Crystal  Symmetry  Method  Mean longitudinal polar phonon [meV]
rhombohedral TlErTe$_{2}$  R$\bar{3}$m  r²SCAN+rVV10 and r²SCAN  16
orthorhombic Ba$_{2}$TiS$_{4}$  Pnma  r²SCAN+rVV10 and r²SCAN  22
triclinic Bi$_{14}$MoO$_{24}$  P1  DFT-r2SCAN  43
ZnAu2O4  I41/amd  DFT-r2SCAN  51
hexagonal AlSe  P6$_{3}$/mmc  r²SCAN+rVV10 and r²SCAN  42
β-Al2Te3  P21/c  r²SCAN+rVV10 and r²SCAN  30
orthorhombic SiSe  Cmc2$_{1}$  r²SCAN+rVV10 and r²SCAN  16
tetragonal Cu$_{2}$ZnO$_{4}$  I4$_{1}$/amd  DFT-r2SCAN  49
NiO2  P63mc  r²SCAN+U+rVV10 and r²SCAN+U  85
tetragonal ordered Ba$_{0.5}$Ca$_{0.5}$Te$_{2}$  P4/nbm  r²SCAN+rVV10 and r²SCAN  19
K2CaZr(C2O4)4·8H2O  I-4  r²SCAN+rVV10 and r²SCAN  54
tetragonal CuIn$_{3}$P$_{2}$Te$_{2}$  P$\bar{4}$m2  r²SCAN+rVV10 and r²SCAN  31
tetragonal Mg$_{3}$PN  P4/mbm  DFT-r2SCAN  49
La3Sc5O12  Ia-3d  DFT-r2SCAN  65
monoclinic SeS  C2  r²SCAN+rVV10 and r²SCAN  21
orthorhombic Ba$_{2}$MgAsP  Cmc2$_{1}$  r²SCAN+rVV10 and r²SCAN  27
monoclinic Cu$_{2}$In$_{2}$Te$_{3}$S  C2  r²SCAN+rVV10 and r²SCAN  23
monoclinic YAg$_{3}$P$_{2}$S$_{8}$  C2/c  DFT-r2SCAN  22
CuPt-type In$_{0.5}$Ga$_{0.5}$P  -  DFT-r2SCAN  44
cubic Y(BH$_{4}$)$_{3}$  Fm$\bar{3}$c  DFT-r2SCAN  61
cubic Ba$_{4}$O$_{3}$  P$\bar{4}$3m  r²SCAN+rVV10 and r²SCAN  35
monoclinic ordered Mg$_{0.5}$Zn$_{0.5}$Se  Cm  r²SCAN+rVV10 and r²SCAN  36
orthorhombic Y$_{3}$Si$_{5}$ON$_{9}$  Pbcm  DFT-r2SCAN  69
FeSi-type OsSi  -  DFT-r2SCAN  50